DFT results

1. Immm Nb3B4(001) on 4H SiC(10-10): r2SCAN+rVV10 with HSE06 band edges (remark: this method failed a lab check: a barrier's change between two metals on one substrate) Schottky barrier Φ_n 1.58 eV, Schottky barrier Φ_p 1.56 eV
2. Os(0001) in contact with diamond-type C(111): r2SCAN+rVV10 with HSE06 band edges Schottky barrier Φ_n 4.13 eV
3. Sc2C(01-11) (P-3m1)/SiGe(110) (F-43m): r2SCAN+rVV10 with HSE06 band edges (remark: this method failed a lab check: a barrier's change between two metals on one substrate) Schottky barrier Φ_n 0.55 eV, Schottky barrier Φ_p 0.46 eV
4. ZrAs on AlGaN2(10-10): r2SCAN with HSE06 band edges (remark: this method failed its lab check) Schottky barrier Φ_n 0.77 eV, Schottky barrier Φ_p 3.41 eV
5. Pd3B–O-terminated diamond(001) interface: r2SCAN with HSE06 band edges (remark: this method failed its lab check) Schottky barrier Φ_n 1.88 eV, Schottky barrier Φ_p 3.42 eV
6. RuSb–GaN(000-1) interface: r2SCAN with HSE06 band edges (remark: this method failed its lab check) Schottky barrier Φ_n 1.74 eV, Schottky barrier Φ_p 1.42 eV
7. Mg on 3C-SiC(110): r2SCAN with HSE06 band edges (remark: this method failed its lab check) Schottky barrier Φ_n 0.66 eV, Schottky barrier Φ_p 1.56 eV; vs experiment: Mg on SiC (6H): Schottky barrier for electrons 0.3 eV (n-type, Si-face, I-V)
8. Ni(001) in contact with AlN(11−20): r2SCAN+rVV10 with HSE06 band edges Schottky barrier Φ_n 2.98 eV
9. NbIr–GaN(000-1) interface: r2SCAN with HSE06 band edges (remark: this method failed its lab check) Schottky barrier Φ_n 0.55 eV, Schottky barrier Φ_p 2.60 eV
10. NbN(10-10) (P-6m2)/In4Sn3O12(001) (P-1): r2SCAN+rVV10 with HSE06 band edges (remark: this method failed a lab check: a barrier's change between two metals on one substrate) Schottky barrier Φ_n -0.66 eV, Schottky barrier Φ_p 3.44 eV
11. LaSb(100) (Fm-3m)/ZnO(10-10) (P6_3mc): r2SCAN+rVV10 with HSE06 band edges (remark: this method failed a lab check: a barrier's change between two metals on one substrate) Schottky barrier Φ_n -0.03 eV, Schottky barrier Φ_p 2.56 eV
12. YAs–Ge(111) interface: r2SCAN with HSE06 band edges (remark: this method failed its lab check) Schottky barrier Φ_n 0.03 eV, Schottky barrier Φ_p 0.63 eV